Calculated properties

formula & symmetry & case & theory & remark & distance from the Li atom to its nearest neighbour, P (charge 0) [Å] & displacement of the Li atom from the lattice site (charge 0) [Å] \\
\hline
GaAl3P4 & P-43m, no. 215 & Li dopant on a Ga site, alloy with an ordered atomic arrangement & DFT (r2SCAN) & this charge state isn't settled & 2.41 & 0.05 \\